compound; symmetry; case; theory; remark; result
reaction Al(Me-amd)I* → AlI* + Me-amd* on Al-terminated NiAl(100); -; Me-amd: N,N'-dimethylacetamidinate; harmonic transition-state theory on RPBE//rev-vdW-DF2; a lower minimum than the products' lies just after the saddle; common logarithm of the rate constant of the back reaction in s⁻¹ per site, at 300 °C and unit coverages 5.6
rutile (TiO₂); -; defect pair of an Al atom occupying a Ti lattice site and an O vacancy, charge +1, atom: O with 1 Al at 1.87 Å and 2 Ti at 1.93 to 1.98 Å, 1.9 Å from the defect; PBEsol ΔSCF on r²SCAN geometries; such values missed their lab check; O 1s core-level shift (CLS) referenced to the ideal bulk crystal 0.03 eV
gaseous SiCl2(py); -; name: dichloro(pyridine)silicon; binary-encounter-Bethe (BEB) theory on G0W0 levels//ωB97X-D3(BJ); this method missed its lab check; maximum total electron ionization cross section σ_max 23.8 Å²
F-43m InSb host with aluminum incorporated at 3.12% of the indium lattice positions (4.5×10²⁰ cm⁻³); -; ordered neutral dopants, r2SCAN+rVV10 lattice parameters of the pristine host, spin-orbit coupling neglected; TASK on r²SCAN geometries; not checked against measurements; host-band free-carrier count per dopant 0.00
α-cristobalite SiO₂(101) with OSiMe3 and OH coverages of 2.4 and 2.4 nm⁻²; -; Ti atom (bonded to 4 Br, and to O of the surface) of intact adsorbed TiBr4, θ = 0.61 nm⁻²; PBEsol ΔSCF on r²SCAN+rVV10 geometries; "not checked against measurements; one of several forms of this termination; less sure, as electrons probably drifted into a level that the hole pulls down; less sure for a transition metal in a compound"; ΔEB(Ti 2p3/2) relative to Ti bound to 4 Br in TiBr₄(g) -1.56 eV
β-Si₃N₄(0001) with 6.0 NH₂/nm² and 6.0 NH/nm²; -; band of the rock of NH2 bonded to Si (2 modes per cell) at the reacting site after the step N-H* + Si(nPr)Cl3 → N-Si(nPr)Cl2* + HCl, simulation cell of 1.5 nm²; r²SCAN+rVV10; "such values missed their lab check in r2SCAN+rVV10; the product may have lower forms"; "harmonic vibrational frequency of the band's lowest mode 875 cm-1; position of the band's highest-lying mode in the harmonic approximation 900 cm-1; vibrational wavenumber (harmonic, probing field normal to the surface) 899 cm-1; IR frequency in the harmonic approximation, with the E-field along the surface 883 cm-1"
a single In adatom at an A step (with a square microfacet) of Hf(0001); -; -; r²SCAN+rVV10; "this method missed its lab check on metal adatoms; the program warned about an electronic state; the slab's magnetism may be an artefact"; adsorption energy at the base of the step, with respect to an isolated atom (negative means binding) -3.868 eV
coherently strained Al₀.₂₅Ga₀.₇₅N on GaN(0001); -; "Ga atom (bonded to 3 N at 1.93 to 1.94 Å; 2.0 Å from the defect's centre; 6.2 Å into the GaN from the interface at the Ga face (0001) of GaN) at an N vacancy (charge +1; 6.2 Å into the GaN from the interface at the N face (000-1) of GaN) in a stack"; HSE06 ΔSCF; "atoms' shifts narrowly missed their lab check; one small model of the interface; the alloy is an ordered stand-in"; ΔEB(Ga 2p) with respect to the mean EB inside the GaN without the defect 0.60 eV
rock salt Al0.75Sc0.25N with Ca on 4.17% of the cation sites and Hf on 4.17% of the cation sites; -; stress-free, one quasi-random Al32Sc12Hf2Ca2N48 cell; r²SCAN+rVV10; this method missed its lab check; energy relative to the wurtzite phase 141.7 meV per formula unit
MoP; P6̄m2; Mn impurity, rich limits from the elemental reference phases or the onset of spontaneous vacancy formation, neglecting secondary compound phases; optB86b-vdW on r²SCAN geometries; "the same calculation in r2SCAN missed its lab check; this route is in doubt"; "Q (V_P mechanism, equilibrium, Mo-rich, from the most stable site) 4.52 eV; equilibrium activation energy for diffusion by the P vacancy mechanism, relative to its most stable site (P-rich limit) 8.63 eV"
InGaZnO₄ (amorphous, quench rate = 3 K/ps); -; "O atom (neighbours Ga at 1.88 Å (which has 4 O), Ga at 1.88 Å (5 O), In at 2.07 Å (5 O); 3.93 Å from the defect) at an O vacancy (charge 0; the missing O was bonded to 2 In, 1 Ga and 1 Zn; nearest metals Zn at 1.5 Å, In at 1.9 Å, Ga at 2.1 Å, In at 3.0 Å and Ga at 3.6 Å)"; LAK with a full core hole on r²SCAN geometries; "such values missed their lab check; a learned potential made the glass; includes a lasting rearrangement of the glass"; "O K-edge onset energy relative to that of the same atom in the defect-free cell 0.23 eV; O K-edge XANES centroid shift (same atom, with defect minus without) -0.04 eV"
Zr-doped α-Ga₂O₃ (R-3c) with 6.25% of the Ga sites substituted (2.6×10²¹ cm⁻³); -; periodic dopants in the neutral charge state, lattice vectors of the r2SCAN-relaxed undoped host, spin-orbit effects omitted; HSE06 on r²SCAN geometries; this method missed its lab check; "calculated Δ(EC − EV) of the pristine host with the same density n of jellium-compensated electrons -0.249 eV; m*_opt (undoped host + jellium, same electron concentration) 0.492 m₀; intraband plasma frequency of the pure host at equal electron doping with a homogeneous neutralizing background 2.70 eV"
reaction Rh(hfac)(CO)2(g) + 1/2 N2H4(g) → Rh(s) + 2 CF3CHO(g) + HCN(g) + 2 CO(g); -; hfac: hexafluoroacetylacetonate; RPBE//rev-vdW-DF2; this method missed its lab check, putting depositions too far uphill; "electronic energy of reaction 2.73 eV; ΔG at 200 °C with each gas at 1 bar -0.41 eV; ΔG at 300 °C with each gas at 1 bar -1.00 eV; ΔG at 400 °C with each gas at 1 bar -1.58 eV"
TaN; P6̄m2; Os impurity, rich limits from the elemental reference phases or the onset of spontaneous vacancy formation, neglecting secondary compound phases; optB86b-vdW on r²SCAN geometries; not checked against measurements; "equilibrium interstitial diffusion activation energy Q in the Ta-rich limit, measured from its lowest-energy site 9.72 eV; equilibrium interstitial diffusion activation energy Q in the N-rich limit, measured from its lowest-energy site 12.39 eV"
bare NiSi(010), in the setting Pnma, whose b is the shortest axis; -; C atom (bonded to H and 2 C) of intact adsorbed Ru(EtCp)2, coverage 0.44 per nm²; RPBE ΔSCF on r²SCAN+rVV10 geometries; "its lab check passed, but had no case like this; the thin slab distorts; the surface is metastable, as it has a lower form; partly dissociated, with a bond stretched by over 18%"; BE(C 1s) relative to the Fermi edge with single-line experimental calibration 283.97 eV
amorphous 2:1:3 indium-gallium-zinc oxide; -; "In atom (with a share of the trapped electrons; neighbours O at 2.13, 2.36, 2.37 and 2.41 Å; nearest metal Zn at 3.17 Å; 2.02 Å from the defect) at an O vacancy (charge 0; the missing O was bonded to 2 In and 1 Zn; nearest metals In at 2.0 Å, Zn at 2.3 Å, In at 2.6 Å, Zn at 2.6 Å and In at 3.0 Å)"; LAK on r²SCAN geometries; "such values missed their lab check, which had only other elements; a learned potential made the glass; it may ionize in a larger cell"; "¹¹⁵In quadrupolar coupling constant C_Q -237 MHz; quadrupolar asymmetry parameter ηQ 0.25"